DFT results

| compound | symmetry | case | theory | remark | result |
|---|---|---|---|---|---|
| BaGeO2 | - | 2D slab, on the lattice of PbGeO2 | DFT (r2SCAN) | - | hole effective mass (harmonic mean over directions) 1.916 m_0 |
| GaAl6P7 | Cm | -3% biaxial strain in the (010) plane | MACE-MPA-0+D3(BJ) (machine-learned potential) | - | strain energy 20.92 meV atom⁻¹; average in-plane stress (tensile positive) -5.537 GPa |
| Ba3In2O3S3 | Imm2 | - | DFT (PBEsol) | - | hole effective mass (harmonic mean over directions) 1.183 m_0 |
| W2CoGa | Fm-3m | on the lattice of Fe2CoGa | WC | - | magnetic moment 0.27 μB per atom |
| β-Si3N4 | P63/m | -0.8% biaxial strain in the (0001) plane | RPBE | doubtful: it includes the strain energy of another functional's geometry | strain energy 7.694 meV atom⁻¹ |
| CoNi2Ge6 | P-3m1 | - | SevenNet-0 (machine-learned potential) | - | C44 17.27 GPa |
| PbHgSTe | P4/mmm | - | PET-OMAD-S (machine-learned potential) | - | formation energy from the elements -0.24 eV per atom |
| InGaAl2P4 | P-4m2 | - | DFT (r2SCAN) | - | volume per atom 21.6 A^3/atom |